Computed values

rVV10 predicts that Ta₃TeSe₅ (Cm, no. 8) has a density of electronic states g(E) within roughly 0.4 eV on either side of the Fermi level of 0.392 states/eV per atom, a Voigt–Reuss–Hill shear modulus of 25.14 GPa, a polycrystalline Young's modulus (Hill) of 62.87 GPa, a max. Γ phonon freq. (computed cell) of 261.1 cm^-1, an excess enthalpy over a mechanical mixture of C2/m TaTe₂ and C2/m TaSe₂ of -2.989 meV per atom and an isotropic Poisson ratio (VRH) of 0.250.

SOGGA predicts that a (010)-oriented surface of Sr₂Cu (Pnma, no. 62) (thickness t = 8.6 Å) has a theoretical energy gap of 0.00 eV.

SCAN+rVV10 gives a (010)-oriented surface of ordered Cd₀.₈Hg₀.₂S₀.₆Te₀.₄ (Cm, no. 8) (thickness t = 4.3 Å) an ionization potential of 5.82 eV.

HSE12s gives a sheet of NiTa₂S₆ (C2/m, no. 12) (2 ML) (remark: doubtful) a theoretical smallest valence-to-conduction band gap at the same k-point of 0.837 eV.

HSE06 predicts that a neutral In-site vacancy in CsK₂InCl₆ (R3, no. 146) (40-atom host supercell, chemical potentials taken from the elemental phases) has an E_f of 7.68 eV.

rev-vdW-DF2 gives a (110)-oriented surface of NbRu₃Ge₂ (P4/mmm, no. 123) (thickness t = 8.5 Å) (remark: doubtful: it includes the strain energy of another functional's geometry) a surface energy σ of 1.65 J/m2.

HISS gives a (010)-oriented surface of Ga₃P₂As (Cc, no. 9) (thickness t = 17.5 Å) a theoretical smallest valence-to-conduction band gap at the same k-point of 2.375 eV.

HSE06 predicts that MgCoCrS₄ (Imma, no. 74) has a theoretical widest DOS gap near the Fermi level EF of 1.855 eV, a theoretical E_gap (HOMO-LUMO) of 1.855 eV and a largest local spin magnetic moment μ_spin of 2.892 μB.

PET-MAD-S 1.6 (machine-learned potential) gives Cs₂KIrF₆ (Fm-3m, no. 225) a frequency of the lowest Γ-point optical mode (negative values denote imaginary frequencies) of 67.26 cm^-1.

SCAN+rVV10 predicts that a Br dopant on a S site (site 4 of 8) in ordered W₀.₂Mo₀.₈S₁.₆Se₀.₄ (Cm, no. 8) (substitution level 1/24) has a theoretical E_gap (HOMO-LUMO) of 0.030 eV.

HSE06 gives a (001)-oriented surface of Ru₅Pt₄ (I4/mmm, no. 139) (thickness t = 5.7 Å) a density of electronic states g(E) within roughly 0.2 eV on either side of the Fermi level of 0.785 states/eV per atom.

HLE17 predicts that a (110)-oriented surface of Al₂NP (Pmc2₁, no. 26) (thickness t = 9.0 Å) has an ionization potential of 6.47 eV.

PBEsol predicts that Co₂Pt₂NiAl (P4mm, no. 99) has a volume per atom of 12.4 A^3/atom.

r2SCAN+rVV10 predicts that neutral Ni on the Zn site (next to 5 Cu and 3 Ni) in NiCu₂Zn₃ (P-3m1, no. 164) (36-atom host supercell, chemical potentials taken from the elemental phases) (remark: doubtful) has an E_f of 0.53 eV.

r2SCAN+rVV10 gives a neutral Ba vacancy in Ba2LuIrO6 (Fm-3m) (30-atom cell, from the pure elements) (remark: doubtful: it includes the strain energy of another functional's geometry) an E_f of 7.42 eV.

PBEsol gives Fe₄Co₃PtNi₂ (P4mm, no. 99) an enthalpy of formation of 0.00 eV per atom.

LDA gives the (100) surface of Ba2CuO3 (Immm) (9.4 Å film) a density of electronic states g(E) within roughly 0.2 eV on either side of the Fermi level of 0.272 states/eV per atom.

r²SCAN predicts that a neutral N-site vacancy (next to 3 Mo and 3 Nb) in ZrNb₂MoN₄ (P3m1, no. 156) (32-atom host supercell, chemical potentials taken from the elemental phases) has an E_f of 1.46 eV.

WC gives YScSi₃Ge₃ (C2/m, no. 12) (remark: doubtful: it includes the strain energy of another functional's geometry) an enthalpy of formation of -0.45 eV per atom.

PBEsol predicts that HgMg₂SeSTe (Cm, no. 8) has an excess enthalpy over a mechanical mixture of P3m1 HgMg₂Se₂Te and P3m1 HgMg₂S₂Te of -1.615 meV per atom.

HSE06 gives a (010)-oriented surface of Ti₂Nb₃N₅ (C2/m, no. 12) (thickness t = 4.3 Å) (remark: doubtful: it includes the strain energy of another functional's geometry) a surface energy σ of 1.31 J/m2.

r²SCAN gives HfRh₄NiZn₂ (P4/mmm, no. 123) a density of electronic states g(E) within roughly 0.4 eV on either side of the Fermi level of 0.435 states/eV per atom, a spin polarization near the Fermi level of -29.76 % and a largest local spin magnetic moment μ_spin of 1.156 μB.

r²SCAN gives a (100)-oriented surface of Fe₂ZnAl (I-4m2, no. 119) (thickness t = 7.2 Å) a surface energy σ of 1.98 J/m2.

r2SCAN+D3(BJ)-ATM predicts that the (10-10) surface of Rb2AgRhCl6 (P-3m1) (12.0 Å film) has an ionization potential of 5.20 eV.

PBEsol predicts that a neutral N-site vacancy (site 2 of 3) in Ti₆N₅ (C2/m, no. 12) (N-rich case, periodic cell with 33 atoms) has an E_f of 3.81 eV.

HISS predicts that a (001)-oriented surface of scheelite-type LuPO₄ (thickness t = 5.5 Å) has an ionization potential of 9.17 eV.

r²SCAN predicts that the (010) surface of MgHg2Te3 (Imm2) (6.9 Å film) has an ionization potential of 5.64 eV.

r²SCAN predicts that C substituting for B in tetragonal Fe2B (I4/mcm) (1 in 8) has a substitution energy E_sub of 1.78 eV.

PBEsol predicts that neutral Ni on the Mo site in MoNi₇ (Fm-3m, no. 225) (32-atom host supercell) has a density of electronic states g(E) within roughly 0.4 eV on either side of the Fermi level of 1.492 states/eV per atom, a spin polarization near the Fermi level of -30.80 %, a total spin moment ms of the cell of 9.392 μB and a largest local spin magnetic moment μ_spin of 0.722 μB.

PBEsol predicts that a (100)-oriented surface of MgPdGa (Pnma, no. 62) (thickness t = 5.8 Å) has a work function of 3.69 eV.

SevenNet-l3i5 (machine-learned potential) predicts that Pb₂CdSn₂S₅ (R-3m, no. 166) has a C11 of 26.93 GPa, a C12 of 100.3 GPa, a C13 of 46.84 GPa, a C33 of 77.14 GPa and a C44 of -36.88 GPa.

MACE-MPA-0 (machine-learned potential) gives a neutral C interstitial defect in Ca₂PtPd₃Al₄ (P-4m2, no. 115) (30-atom host supercell, chemical potentials taken from the elemental phases) an E_f of 2.30 eV.